Task: estimate the r²SCAN result for Co$_2$PdSiO$_4$ [Fmm2].
Answer: magnetic moment 0.75 μB/atom